Calculated properties

At the HSE06 level, LuF$_{3}$ (P6$_{3}$/m, hexagonal) shows a theoretical band gap of 10.37 eV.
According to HSE06, Na4TiS4 (P-421c) has a theoretical band gap of 3.37 eV.
At the r²SCAN level, CuTiGe (Pnma, orthorhombic) shows a theoretical band gap of 0.00 eV.
According to r²SCAN, NaIO2F2 (Cmcm) has a theoretical band gap of 4.98 eV.
According to r²SCAN, GaMn$_{2}$AgS$_{4}$ (Pmn2$_{1}$, orthorhombic) has a theoretical band gap of 2.47 eV.
According to r²SCAN, OsMg$_{3}$H$_{6}$ (P6$_{3}$/mmc, hexagonal) has a theoretical band gap of 0.92 eV.
At the PBE level, Ti$_{2}$Mn$_{2}$MgO$_{8}$ (P$\bar{1}$, triclinic) shows a theoretical band gap of 0.87 eV.
According to r²SCAN, Sc$_{3}$Cs$_{2}$F$_{11}$ (Pmmm, orthorhombic) has a theoretical band gap of 5.48 eV.
At the HSE06 level, MgInF3 (Pm-3m) shows a theoretical band gap of 3.67 eV.
According to r²SCAN, Cr5GaGe2 (I4/mcm) has a theoretical band gap of 0.00 eV.
According to r²SCAN+rVV10, Na2MgTe2 (P-3m1) has a theoretical band gap of 2.19 eV.
At the r²SCAN+rVV10 level, W$_{3}$O$_{4}$Cl$_{8}$ (P2, monoclinic) shows a theoretical band gap of 0.00 eV.
According to r²SCAN, Mg7Au (Im-3m) has a theoretical band gap of 0.00 eV.
At the HSE06 level, TiFeNa$_{2}$O$_{4}$ (P2/m, monoclinic) shows a theoretical band gap of 0.88 eV.
According to r²SCAN+rVV10, Bi2Hf2S7 (P-3m1) has a theoretical band gap of 0.96 eV.
At the HSE06 level, SrCdSi2O6 (C2/c) shows a theoretical band gap of 5.35 eV.
According to HSEsol, Ag$_{2}$RaS$_{2}$ (I4/mmm, tetragonal) has a theoretical band gap of 1.65 eV.
According to r²SCAN, Cu$_{5}$LuS$_{4}$ (Pm, monoclinic) has a theoretical band gap of 1.13 eV.
At the r²SCAN level, Ru$_{2}$CaLiP$_{2}$ (P4mm, tetragonal) shows a theoretical band gap of 0.00 eV.
According to HSE06, MoSrRa$_{2}$O$_{6}$ (P2$_{1}$, monoclinic) has a theoretical band gap of 3.44 eV.
According to HSE06, HgAg$_{2}$Br$_{4}$ (Fd$\bar{3}$m, cubic) has a theoretical band gap of 1.62 eV.
According to PBE, MoV$_{5}$Si$_{2}$ (P4$_{2}$/nnm, tetragonal) has a theoretical band gap of 0.00 eV.
At the an optimally tuned hybrid with spin-orbit coupling level, SnO$_{2}$ (Imm2, orthorhombic) shows a theoretical band gap of 2.87 eV. Experiment gives SnO2 (rutile, P42/mnm) a band gap of 3.6 eV (direct, low temperature).
At the r²SCAN level, NaCsAs$_{2}$O$_{6}$ (P1, triclinic) shows a theoretical band gap of 4.14 eV.
According to HSE06, BaCsBr$_{3}$ (Pnma, orthorhombic) has a theoretical band gap of 5.88 eV.
According to HSE06, MgCN$_{2}$ (R$\bar{3}$m, rhombohedral) has a theoretical band gap of 5.08 eV.
According to r²SCAN+U, Cu2CrF9 (P-3c1) has a theoretical band gap of 0.81 eV.
At the HSE06 level, GaHgCl$_{4}$ (C2/m, monoclinic) shows a theoretical band gap of 3.76 eV.
According to HSE06, RbPO3 (P21/c) has a theoretical band gap of 7.15 eV.
At the r²SCAN level, VTlF$_{6}$ (R$\bar{3}$, rhombohedral) shows a theoretical band gap of 2.12 eV.
At the r²SCAN+U level, AlFeY$_{2}$O$_{6}$ (P2$_{1}$/c, monoclinic) shows a theoretical band gap of 2.77 eV.
At the HSE06 level, BaCl$_{2}$·2H$_{2}$O (C2/c, monoclinic) shows a theoretical band gap of 6.66 eV.